First-principles data

We ran PET-OMat-S (machine-learned potential) on Ti5CoZn4 [P4/mmm] and found that its lowest optical-branch frequency at the BZ center (negative for an imaginary mode) is 56.96 cm^-1.

When cubic Ba2BiTaO6 [Fm-3m] (at 5 GPa) is calculated with HSE06+BSE, the RI at 589 nm (incl. excitons) is 2.382.

When the Y-Ag-Al compound YAgAl [Pnma] is calculated with BLYP (remark: doubtful: it includes the strain energy of another functional's geometry), the energy difference ΔE with respect to the Imm2 phase is 24.81 meV per atom.

We ran PET-OMat-S (machine-learned potential) on scandium aluminum oxide (Sc6Al2O) [Fm-3m] and found that its lowest optical-branch frequency at the BZ center (negative for an imaginary mode) is 106.8 cm^-1.